DFT results

Within MACE-MPA-0 (machine-learned potential), CoRh3Sb4P4 in P1 is found to have a bulk modulus B$_0$ of 122 GPa.
AsBa$_4$Te$_3$ in Pm$\bar{3}$m, No. 221 was studied in PET-MAD-S 1.6 (machine-learned potential), where its bulk modulus B$_0$ equals 33 GPa.
Al$_2$As$_3$Bi$_3$Ga$_4$ in P3m1, No. 156 was studied in SG4, where its bulk modulus B$_0$ equals 53 GPa.
Cu$_3$TaZr$_2$ in P4/mmm, No. 123 was studied in GGA-PBEsol, where its bulk modulus B$_0$ equals 149 GPa.
Co$_2$NiPtRu$_4$ in Amm2, No. 38 was studied in PET-OMat-S (machine-learned potential), where its bulk modulus B$_0$ equals 236 GPa.
Within MACE-MPA-0 (machine-learned potential), SrCoCuZn in R3m is found to have a bulk modulus B$_0$ of 50 GPa.
Ga$_4$Nb$_3$Ti in Pmm2, No. 25 was studied in PET-OMat-S (machine-learned potential), where its bulk modulus B$_0$ equals 141 GPa.
Within EAM (force field), Ni$_2$Pd in P$\bar{3}$m1, No. 164 is found to have a bulk modulus B$_0$ of 144 GPa.
Within r2SCAN meta-GGA, IrNiP in P4/nmm, No. 129 is found to have a bulk modulus B$_0$ of 258 GPa.
MnO$_8$Sb$_2$Sn in Cmmm, No. 65 was studied in GGA-PBEsol (remark: not the ground state), where its bulk modulus B$_0$ equals 171 GPa.
Ba$_2$PbS$_4$Sr in P2/m, No. 10 was studied in PET-MAD-S 1.6+D3(BJ) (machine-learned potential), where its bulk modulus B$_0$ equals 51 GPa.
ZrTl6 in Fm-3m (on the lattice of ZrIn6) was studied in DFT-LDA, where its bulk modulus B$_0$ equals 95 GPa.
Within PET-OMat-S (machine-learned potential), FeP$_2$RuSr in I$\bar{4}$m2, No. 119 is found to have a bulk modulus B$_0$ of 80 GPa.
TaW$_2$ in Fd$\bar{3}$m, No. 227 was studied in GGA-PBEsol, where its bulk modulus B$_0$ equals 273 GPa.
Cu$_4$Mg$_3$Sn in I4/mmm, No. 139 was studied in SOGGA, where its bulk modulus B$_0$ equals 87 GPa.
Ir$_3$La$_2$PdSi$_4$ in P$\bar{4}$m2, No. 115 was studied in SevenNet-0 (machine-learned potential), where its bulk modulus B$_0$ equals 146 GPa.
Within GGA-PBEsol, YSb2O4Cl in P4/mmm is found to have a bulk modulus B$_0$ of 86 GPa.
Al$_2$Mg$_2$MnS$_6$ in C2/m, No. 12 was studied in MACE-MPA-0 (machine-learned potential), where its bulk modulus B$_0$ equals 66 GPa.
AuPdTi in I4mm, No. 107 was studied in SOGGA, where its bulk modulus B$_0$ equals 192 GPa.
Within GGA-PBEsol, Br$_6$GaTi in R$\bar{3}$, No. 148 is found to have a bulk modulus B$_0$ of 26 GPa.
La4In3 in R-3 was studied in GGA-PBEsol, where its bulk modulus B$_0$ equals 49 GPa.
Within EAM (force field), Co$_2$Ni$_6$Pd in C2/m, No. 12 is found to have a bulk modulus B$_0$ of 174 GPa.
Within HSE06 hybrid DFT, MgPt2 in Pnma is found to have a bulk modulus B$_0$ of 173 GPa.
Cs$_2$MgSe$_4$Sn in I$\bar{4}$2m, No. 121 (fixed Cs$_2$MgSnTe$_4$ cell) was studied in GGA-PBEsol, where its bulk modulus B$_0$ equals 8 GPa.
Within PET-OMat-S (machine-learned potential), AuPdSc$_2$ in P4/mmm, No. 123 is found to have a bulk modulus B$_0$ of 106 GPa.
Within rev-vdW-DF2, Y2CI2 in P-3m1 is found to have a bulk modulus B$_0$ of 37 GPa.
Ba2BiCl in R-3m was studied in HSE06 hybrid DFT, where its bulk modulus B$_0$ equals 20 GPa.
Ba4Ni in Pm-3m was studied in GGA-PBEsol, where its bulk modulus B$_0$ equals 15 GPa.
Within PET-OMat-S (machine-learned potential), Na2CeN2 in P-3m1 is found to have a bulk modulus B$_0$ of 51 GPa.
NbSbV$_2$ in Ama2, No. 40 was studied in r2SCAN meta-GGA, where its bulk modulus B$_0$ equals 181 GPa.
Ag$_6$AlMg$_5$ in Immm, No. 71 was studied in PET-MAD-S 1.6 (machine-learned potential), where its bulk modulus B$_0$ equals 71 GPa.
Within PET-MAD-S 1.6 (machine-learned potential), BeAg2PbS4 in I-42m is found to have a bulk modulus B$_0$ of 59 GPa.